Formula & Symmetry & System & lab value & Theory & Remark & Result \\
\hline
TiKRbCl6 & F-43m, cubic & Sb_Ti center, site fraction 1/4 & - & SevenNet-0 (machine-learned potential) & - & substitution energy E_sub 4.22 eV \\
Cu2SrGe2 & I4/mmm, tetragonal & neutral V_Ge center, 25-atom supercell, referenced to the pure elements & - & DFT-LDA & doubtful: it includes the strain energy of another functional's geometry & ΔEf 2.31 eV \\
BiMnSbTe4 & R3m, rhombohedral & nanosheet, 2L & - & r²SCAN+rVV10 & - & total magnetic moment per atom 0.71 Bohr magnetons per atom \\
Co3NiSi8 & Pm-3m & In substituting for Si, 1 in 16 & - & r2SCAN meta-GGA & doubtful: it includes the strain energy of another functional's geometry & substitution energy E_sub 1.99 eV \\
Cu3InO2 & R-3m, rhombohedral & (0001) surface, 9.8 Å thin film & - & DFT (PBEsol) & - & electronic density of states near the Fermi level (within about 0.2 eV) 0.055 states/eV per atom \\
fcc Zr & - & (001) surface, 6.8 Å thin film & - & DFT (PBE) & - & electronic density of states near the Fermi level (within about 0.2 eV) 1.952 states/eV per atom \\
RuWSi & P31m, trigonal & neutral V_W center, calculated in a cell of 27 atoms & - & r2SCAN meta-GGA & - & average outward displacement of the defect's nearest neighbors -0.008 Å; maximum host-atom displacement 0.296 Å \\
CuPt-ordered GaP0.5As0.5 & - & (11-20) surface, 7.8 Å thin film & - & DFT (PBEsol) & - & surface formation energy 0.75 J m⁻² \\
LuScO3 & C2/m, monoclinic & (001) surface, 5.9 Å thin film & - & MACE-MPA-0 (machine-learned potential) & - & surface formation energy 0.83 J m⁻² \\
Sn2GeSi5C4 & Pm & - & - & r2SCAN meta-GGA & - & average nearest-neighbor distance for germanium atoms 2.097 Å; average nearest-neighbor distance for tin atoms 2.425 Å \\
L12 PbPt3 & - & Al_Pb center, site fraction 1/8 & - & rev-vdW-DF2 & doubtful & electronic density of states near the Fermi level (within about 0.4 eV) 0.376 states/eV per atom \\
VHfS4 & P2/m, monoclinic & nanosheet, 2L & - & r²SCAN+rVV10 & - & workfunction 6.16 eV \\
Al2Ru4NbTi & R-3m, rhombohedral & (11-20) surface, 4.3 Å thin film & - & r2SCAN meta-GGA & - & workfunction 4.60 eV \\
layered hexagonal AlN & P63/mmc & - & AlN (wurtzite, P63mc): band gap = 6.28 eV (300 K) & r2SCAN meta-GGA & - & calculated E_gap 4.04 eV \\
Co2Si-type Ni2Ge & - & (010) surface, 7.7 Å thin film & - & r2SCAN meta-GGA & - & workfunction 4.86 eV \\
InSc5N6 & P2/m, monoclinic & neutral In_Sc center (site 2 of 3), 24-atom supercell, referenced to the pure elements & - & r²SCAN+D3(BJ)-ATM & - & ΔEf 4.72 eV \\